DFT results

At the HSEsol level, cubic MgPo (magnesium polonide) (No. 216) shows a magnetic moment of 0.00 μ_B/atom.